| Compound | Case | Functional | Remark | Initial-state O 1s core-level binding energy shift relative to the O average in the defect-free film [eV] | O 1s binding energy shift in the initial-state approximation, relative to the same atom without the defect [eV] |
|---|---|---|---|---|---|
| amorphous InGaZnO4 (cooled at 270 K/ps) | O atom (bonded to 2 In and 1 Ga; 3.86 Å from the defect) at interstitial H (charge -1; as a hydroxyl; nearest metals Zn at 2.3 Å, In at 2.5 Å, In at 2.6 Å, In at 2.7 Å and In at 2.9 Å) | r2SCAN | not checked against measurements; a learned potential made the glass; metals trap two of the electrons, and in HSE06 such forms are almost never as stable as charge +1; without the cell's charged background, about 0.2 eV higher per unit of positive charge; with the core hole its sign may differ | -0.27 | -0.51 |